First-principles data

amorphous-phase InGaZnO4, O atom (bonded to 2 In and 1 Ga at 1.90 to 2.09 Å), defect-free, quenched sample 4 / r2SCAN with semicore states (remark: such values missed their lab check; a learned potential made the glass) / NQCC C_Q for ¹⁷O 3.49 MHz
a-In–Ga–Zn–O with cation ratio In:Ga:Zn = 10:1:1, O atom (bonded to 3 In; 3.63 Å from the defect) at an O vacancy (charge +2; the missing O was bonded to 3 In; nearest metals In at 2.3 Å, In at 2.5 Å, In at 3.0 Å, In at 3.2 Å and In at 3.5 Å) / HSE06 on r2SCAN geometries (remark: such values missed their lab check; a learned potential made the glass) / NQCC C_Q for ¹⁷O 5.16 MHz
a-In–Ga–Zn–O with cation ratio In:Ga:Zn = 2:2:1, O atom (bonded to 3 In at 2.05 to 2.12 Å), defect-free, quenched sample 8 / r2SCAN with semicore states (remark: such values missed their lab check; a learned potential made the glass) / NQCC C_Q for ¹⁷O -3.19 MHz
amorphous-phase In2O3, O atom (bonded to 4 In at 2.14 to 2.36 Å), defect-free, quenched sample 1 / r2SCAN with semicore states (remark: such values missed their lab check; a learned potential made the glass) / NQCC C_Q for ¹⁷O -2.50 MHz
amorphous In-Ga oxide (In:Ga = 1:5), O atom (bonded to 3 Ga; 2.59 Å from the defect) at an O vacancy holding one H (charge +1; as H on metal; the missing O was bonded to 3 Ga; nearest metals Ga at 1.9 Å, Ga at 2.1 Å, Ga at 2.3 Å, In at 3.0 Å and Ga at 3.4 Å) / r2SCAN meta-GGA (remark: such values missed their lab check; a learned potential made the glass) / NQCC C_Q for ¹⁷O 6.22 MHz / η_Q 0.60
amorphous In-Ga oxide (In:Ga = 1:2), O atom (bonded to 3 In; to 2 In and 1 Ga without the defect; 1.81 Å from the defect) at an O vacancy (charge +2; the missing O was bonded to 4 In; nearest metals In at 2.0 Å, In at 2.2 Å, In at 2.5 Å, Ga at 3.2 Å and In at 3.5 Å) / r2SCAN meta-GGA (remark: such values missed their lab check; a learned potential made the glass; includes a lasting rearrangement of the glass) / NQCC C_Q for ¹⁷O 3.10 MHz / η_Q 0.80
amorphous In-Zn oxide (In:Zn = 1:1), O atom (bonded to 2 In and 1 Zn; to 3 In and 1 Zn without the defect; 3.74 Å from the defect) at interstitial H (charge -1; as a hydroxyl; nearest metals Zn at 2.3 Å, In at 2.5 Å, In at 2.6 Å, In at 2.8 Å and In at 2.8 Å) / LAK on r2SCAN geometries (remark: such values missed their lab check; a learned potential made the glass; metals trap two of the electrons, and in HSE06 such forms are almost never as stable as charge +1; includes a lasting rearrangement of the glass) / NQCC C_Q for ¹⁷O 1.70 MHz
a-In–Ga–Zn–O with cation ratio In:Ga:Zn = 1:3:2, O atom (bonded to 1 In, 2 Ga and 1 Zn; to 2 Ga and 1 Zn without the defect; 3.64 Å from the defect) at an O vacancy (charge +2; the missing O was bonded to 1 In and 2 Ga; nearest metals Ga at 2.3 Å, In at 2.3 Å, Ga at 2.8 Å, Ga at 3.2 Å and Ga at 3.2 Å) / r2SCAN meta-GGA (remark: such values missed their lab check; a learned potential made the glass) / NQCC C_Q for ¹⁷O 3.78 MHz / η_Q 0.36
In-Zn-O in the amorphous phase (In:Zn at. ratio 1:2), O atom (bonded to 1 In and 3 Zn; 3.23 Å from the defect) at an O vacancy (charge 0; the missing O was bonded to 2 In and 2 Zn; nearest metals Zn at 1.7 Å, In at 1.8 Å, In at 2.1 Å, Zn at 2.9 Å and Zn at 3.5 Å) / HSE06 on r2SCAN geometries (remark: such values missed their lab check; a learned potential made the glass; it may ionize in a larger cell) / NQCC C_Q for ¹⁷O 1.63 MHz
amorphous In-Ga-Zn oxide (In:Ga:Zn = 2:1:1), O atom (bonded to 1 In, 2 Ga and 1 Zn at 1.83 to 2.25 Å), defect-free, quenched sample 6 / r2SCAN meta-GGA (remark: such values missed their lab check; a learned potential made the glass) / NQCC C_Q for ¹⁷O 3.59 MHz / η_Q 0.84
a-In–Ga–Zn–O with cation ratio In:Ga:Zn = 3:1:2, O atom (bonded to 2 In and 1 Ga at 1.86 to 2.11 Å), defect-free, quenched sample 1 / HSE06 on r2SCAN geometries (remark: such values missed their lab check; a learned potential made the glass) / NQCC C_Q for ¹⁷O 5.66 MHz
amorphous In-Ga-Zn oxide (In:Ga:Zn = 1:1:2), O atom (bonded to 1 Ga and 3 Zn at 1.95 to 2.07 Å), defect-free, quenched sample 2 / HSE06 on r2SCAN geometries (remark: such values missed their lab check; a learned potential made the glass; the sign means little, as η is near 1) / NQCC C_Q for ¹⁷O 2.01 MHz
a-In–Ga–Zn–O with cation ratio In:Ga:Zn = 1:1:4, O atom (bonded to 1 In, 1 Ga and 2 Zn; 2.98 Å from the defect) at an O vacancy (charge 0; the missing O was bonded to 1 In, 1 Ga and 1 Zn; nearest metals In at 1.9 Å, Zn at 2.0 Å, Ga at 2.0 Å, Zn at 3.2 Å and Zn at 3.3 Å) / HSE06 on r2SCAN geometries (remark: such values missed their lab check; a learned potential made the glass; it may ionize in a larger cell) / NQCC C_Q for ¹⁷O 2.29 MHz
a-In–Ga–Zn–O with cation ratio In:Ga:Zn = 2:3:1, O atom (bonded to 2 In and 1 Ga at 1.82 to 2.10 Å), defect-free, quenched sample 1 / r2SCAN with semicore states (remark: such values missed their lab check; a learned potential made the glass) / NQCC C_Q for ¹⁷O 5.37 MHz
a-In–Ga–Zn–O with cation ratio In:Ga:Zn = 1:2:1, O atom (bonded to 2 In and 1 Ga; 3.96 Å from the defect) at an O vacancy holding one H (charge -1; as H on metal; the missing O was bonded to 2 In and 1 Ga; nearest metals Ga at 1.6 Å, In at 1.9 Å, In at 2.3 Å, In at 3.2 Å and Zn at 3.3 Å) / LAK on r2SCAN geometries (remark: such values missed their lab check; a learned potential made the glass; metals trap two of the electrons, and in HSE06 such forms are almost never as stable as charge +1) / NQCC C_Q for ¹⁷O 5.26 MHz
Ga-Zn-O in the amorphous phase (Ga:Zn at. ratio 2:1), O atom (bonded to 2 Ga and 1 Zn; 3.99 Å from the defect) at interstitial H (charge -1; as a hydroxyl; nearest metals Ga at 2.4 Å, Ga at 2.4 Å, Ga at 2.5 Å, Ga at 2.5 Å and Ga at 2.6 Å) / LAK on r2SCAN geometries (remark: such values missed their lab check; a learned potential made the glass; metals trap two of the electrons, and in HSE06 such forms are almost never as stable as charge +1) / NQCC C_Q for ¹⁷O 4.69 MHz
a-In–Ga–Zn–O with cation ratio In:Ga:Zn = 5:1:6, O atom (bonded to 1 In, 1 Ga and 2 Zn; 2.98 Å from the defect) at interstitial H (charge -1; as H on metal; nearest metals Zn at 1.7 Å, In at 2.0 Å, In at 2.6 Å, Zn at 3.0 Å and Ga at 3.1 Å) / r2SCAN meta-GGA (remark: such values missed their lab check; a learned potential made the glass; usually not the lowest form at this charge) / NQCC C_Q for ¹⁷O 3.76 MHz / η_Q 0.62
a-In–Ga–Zn–O with cation ratio In:Ga:Zn = 3:2:1, O atom (bonded to 3 In and 1 Ga; 2.88 Å from the defect) at an O vacancy (charge +2; the missing O was bonded to 2 In and 2 Ga; nearest metals In at 2.2 Å, Ga at 2.2 Å, Ga at 2.3 Å, In at 2.4 Å and In at 3.0 Å) / HSE06 on r2SCAN geometries (remark: such values missed their lab check; a learned potential made the glass; includes a lasting rearrangement of the glass) / NQCC C_Q for ¹⁷O 2.26 MHz
a-In–Ga–Zn–O with cation ratio In:Ga:Zn = 4:2:3, O atom (bonded to 4 In; 3.17 Å from the defect) at an O vacancy holding two H (charge +2; as one H on metal and a hydroxyl; the missing O was bonded to 3 In; nearest metals In at 2.0 Å, In at 2.2 Å, In at 2.2 Å, Ga at 3.0 Å and Zn at 3.1 Å) / r2SCAN meta-GGA (remark: such values missed their lab check; a learned potential made the glass) / NQCC C_Q for ¹⁷O 2.76 MHz / η_Q 0.46
amorphous In-Ga-Zn oxide (In:Ga:Zn = 5:1:3), O atom (bonded to 2 In, 1 Ga and 1 Zn; 3.78 Å from the defect) at an O vacancy (charge 0; the missing O was bonded to 3 In and 1 Zn; nearest metals Zn at 1.6 Å, In at 2.0 Å, In at 2.2 Å, In at 2.4 Å and In at 3.6 Å) / LAK on r2SCAN geometries (remark: such values missed their lab check; a learned potential made the glass; it may ionize in a larger cell; the sign means little, as η is near 1) / NQCC C_Q for ¹⁷O -1.42 MHz
In-Ga-O in the amorphous phase (In:Ga at. ratio 3:1), O atom (bonded to 4 In; 2.58 Å from the defect) at an O vacancy holding one H (charge -1; as H on metal; the missing O was bonded to 2 In and 1 Ga; nearest metals In at 2.0 Å, In at 2.0 Å, In at 3.4 Å, In at 3.4 Å and In at 3.5 Å) / HSE06 on r2SCAN geometries (remark: such values missed their lab check; a learned potential made the glass; metals trap two of the electrons, and in HSE06 such forms are almost never as stable as charge +1) / NQCC C_Q for ¹⁷O -2.04 MHz
a-In–Ga–Zn–O with cation ratio In:Ga:Zn = 1:3:6, O atom (bonded to 1 In and 2 Zn at 1.92 to 2.08 Å), defect-free, quenched sample 2 / LAK on r2SCAN geometries (remark: such values missed their lab check; a learned potential made the glass) / NQCC C_Q for ¹⁷O 4.93 MHz
a-In–Ga–Zn–O with cation ratio In:Ga:Zn = 4:1:1, O atom (bonded to 2 In and 1 Ga; 3.94 Å from the defect) at interstitial H (charge +1; as a hydroxyl; nearest metals In at 2.4 Å, In at 2.6 Å, In at 2.7 Å, Zn at 2.7 Å and In at 3.1 Å) / LAK on r2SCAN geometries (remark: such values missed their lab check; a learned potential made the glass) / NQCC C_Q for ¹⁷O 4.98 MHz
In-Zn-O in the amorphous phase (In:Zn at. ratio 5:1), O atom (bonded to 3 In; 2.99 Å from the defect) at interstitial H (charge -1; as a hydroxyl; nearest metals In at 2.5 Å, In at 2.6 Å, In at 2.6 Å, In at 2.7 Å and In at 3.0 Å) / r2SCAN meta-GGA (remark: such values missed their lab check; a learned potential made the glass; it may ionize in a larger cell; metals trap two of the electrons, and in HSE06 such forms are almost never as stable as charge +1; includes a lasting rearrangement of the glass) / NQCC C_Q for ¹⁷O -3.62 MHz / η_Q 0.57